DFT results

compound; space group; theory; result
Nb8Ir; I4/mmm; DFT (r2SCAN); "mean Bader basin volume (Nb) 16.9 Å³; mean Bader basin volume (Ir) 22.2 Å³"
CsTbTe2; P6_3/mmc; r²SCAN+rVV10; "nearest neighbours (Tb–Te) 3.11 Å; nearest neighbours (Cs–Te) 3.76 Å"
CaScPt2Ga; I-4m2; DFT (r2SCAN); volume 20 Å³/atom
CaRhSn; Pnma; DFT (r2SCAN); "wavelength (dip in reflectance) 490 nm; reflectance (dip in reflectance) 38 %"
Ba3Au8; Immm; DFT (r2SCAN); calculated band gap with spin-orbit coupling 0.00 eV
V2FeB2; P4/mbm; DFT (r2SCAN); "mean Bader charge (V) 1.18 e; mean Bader charge (Fe) -0.09 e; mean Bader charge (B) -1.14 e"
Li4RaN2; I4_1/amd; DFT (r2SCAN); calculated band gap 0.6 eV
TaCuGaAl; Pmmm; DFT (r2SCAN); "interband ε2 (3 eV) 16; interband ε2 (5 eV) 13"